DFT results

Formula; Space group; Case; measured; Theory; Remark; Result
MoSSe; P-3m1; 2D slab, 5 ML; -; vdW-DF-cx; doubtful; E_vac − E_CBM 4.50 eV
BiSbS3; R3m; 2D slab, 1L nanosheet; -; PBE+D3(BJ); doubtful; E_vac − E_CBM 5.16 eV
willemite-II Si3N4; I-43d; Al substituting for Si, 16.7% Al; -; PBE0; -; "computed electronic gap between occupied and empty levels 0.000 eV; maximum site-projected spin moment 0.112 μ_B"
NiAs-type NiTe; P63/mmc; neutral H interstitial, 32-atom cell, Ni-rich; -; PET-OMat-S (machine-learned potential); -; defect formation enthalpy ΔHf 0.87 eV
PtBiTe; P213; Cl substitutional on Te, sublattice concentration 1/8; -; r2SCAN; -; "lattice constant a 6.722 Å; doped-site bond distance d_avg, averaged over the 4 nearest neighbours 2.863 Å; relative variation of the volume per atom -0.126 %"
Bi3SbTe6; Pm; sheet, 1 layer; -; PBE+D3; doubtful; ionization potential 5.28 eV
γ-CuBr; F-43m; -; band gap 2.91 eV (zinc blende, 300 K); HSE06; -; computed Eg^dir 2.177 eV
CuAl2-type Zr2Rh; -; neutral Zr-on-Rh antisite defect, supercell size: 24 atoms; -; r2SCAN; -; average DOS within approximately ±0.4 eV of the Fermi level 1.173 states/eV per atom
ordered AlP0.5As0.5; R3m; neutral Al vacancy (next to 1 As and 3 P), supercell size: 28 atoms; -; PBE; -; "average outward relaxation of the first-neighbor shell around the defect 0.020 Å; largest host-atom relaxation distance 0.188 Å"
CdZn3S3Te; P3m1; Cl substitutional on Te, sublattice concentration 1/4; -; r2SCAN; -; ΔE_sub 0.29 eV
TiTaCN; R3m; neutral Ti vacancy, 28-atom supercell, elemental reference states; -; r2SCAN; -; defect formation enthalpy ΔHf 3.83 eV
B2NP; R3m; (11-20) surface, 8.6 Å film; -; rSCAN; -; E_vac − E_CBM 4.49 eV
Ru2Pt; Immm; -; -; PBEsol; -; atomic volume 13.9 Å3/atom
InBAs2(11-20) surface; R3m; slab thickness = 3.8 Å; -; LDA; doubtful: it includes the strain energy of another functional's geometry; surface energy per unit area 0.37 J/m²
BeCd3S2Se2; P3m1; neutral S vacancy (next to 4 Cd), 32-atom supercell, elemental reference states; -; SevenNet-l3i5 (machine-learned potential); -; defect formation enthalpy ΔHf 2.82 eV
alpha′-CoFe(110) surface; -; slab thickness = 10.1 Å; -; LDA; doubtful: it includes the strain energy of another functional's geometry; surface energy per unit area 2.78 J/m²